First-principles data

formula; system; theory; ground-state Bader charge of Zr [e]; QTAIM charge of Zr in the presence of the core hole, including the hole's charge [e]
clean (-111)-oriented monoclinic ZrO2 surface; "surface Zr atom (bonded to 6 O, and to C of the adsorbate; 1.5 Å below the adsorbate-free surface's top heavy atom) beside intact adsorbed HfCp(NMe2)3, adsorbed at an areal density of 0.75/nm²"; r2SCAN on r2SCAN+rVV10 geometries; 2.61; 2.64